DFT results

## Ga3AlAs2Sb2 (No. 156)
r²SCAN+SOC results
V/N: 25.8 A^3/atom

## AuLi2PSe4 (No. 121)
MACE-MPA-0 (machine-learned potential) results
V/N: 24.0 A^3/atom

## InAlMo2O8 (No. 164)
DFT-r2SCAN results
V/N: 16.2 A^3/atom

## Sr5MgO6 (No. 12), +2% biaxial strain in the (100) plane
PET-MAD-S 1.6+D3(BJ) (machine-learned potential) results
V/N: 16.1 A^3/atom

## CoPtW2P4 (No. 164)
SevenNet-0 (machine-learned potential) results
remark: doubtful: it relaxed to a cell whose proportions differ from the given one's by over 8%
V/N: 14.6 A^3/atom

## B3N2P (Imm2), +1.2% biaxial strain in the (100) plane
GFN1-xTB (tight binding) results
V/N: 7.9 A^3/atom

## ScZn3InO6 (No. 160)
DFT-PBEsol results
V/N: 12.4 A^3/atom

## V3Co2Ir (C2/m)
DFT-r2SCAN results
V/N: 12.2 A^3/atom